DFT results

| formula | system | functional | remark | enthalpy minus the summed enthalpies of the isolated reactants, all at 298 K [kJ mol⁻¹] |
|---|---|---|---|---|
| reactant complex of the gas-phase ligand exchange SiH3N(CH3)2 + Al(CH3)3 → SiH2(CH3)(N(CH3)2) + AlH(CH3)2 | spin-zero state | PW6B95-D3(BJ)//ωB97X-D3(BJ) | not checked against measurements | -91.6 |
| intermediate in the gas-phase ligand-exchange reaction GaF3 + AlCl3 → GaClF2 + AlCl2F | total spin 0, having both the existing and the new bonds | PBE0-D3(BJ)//ωB97X-D3(BJ) | not checked against measurements | -181.8 |
| intermediate of the gas-phase reaction Si(CH3)3(N(CH3)2) + Si(NH2)4 → Si(CH3)3(NH2) + Si(NH2)3(N(CH3)2) | singlet, with both the old and the new bonds; second reactant: a molecular model of an amino group; surface modeled: silicon nitride | PBE0-D3(BJ)//ωB97X-D3(BJ) | not checked against measurements | 95.0 |
| product complex of the gas-phase reaction CoCp(CO)2 + Si(CH3)(OSiH3)3 → Co(CH3)(CO)2 + Si(OSiH3)3(cyclo[CHCHCHCHCH]) | singlet; second reactant: a molecular model of a methyl; surface modeled: a low-k organosilicate | PBE0-D3(BJ)//ωB97X-D3(BJ) | not checked against measurements | 135.5 |
| the product complex of the gas-phase ligand exchange SiH3N(CH3)2 + Al(CH3)3 → SiH2(CH3)(N(CH3)2) + AlH(CH3)2 | singlet | PW6B95-D3(BJ)//ωB97X-D3(BJ) | not checked against measurements | -107.1 |
| pre-reactive complex for HfI4 + SiH3NHSiH3 → Hf(N(SiH3)2)I3 + HI (gas phase) | singlet; second reactant: a molecular model of an imide bridge; surface modeled: silicon nitride | ωB97M-V//ωB97X-D3(BJ) | not checked against measurements | -57.7 |
| intermediate in the gas-phase ligand-exchange reaction ScBr3 + AlH(CH3)2 → ScHBr2 + Al(CH3)2Br | total spin 0, having both the existing and the new bonds | r²SCAN-D4//ωB97X-D3(BJ) | not checked against measurements | -154.0 |
| reactant complex of the gas-phase reaction Hf(CH3O)3Cp + Si(OH)2(OSiH3)2 → Hf(OSi(OH)(OSiH3)2)(CH3O)3 + CpH | singlet; second reactant: a molecular model of a geminal silanol; surface modeled: silica | r²SCAN-D4//ωB97X-D3(BJ) | not checked against measurements | -63.3 |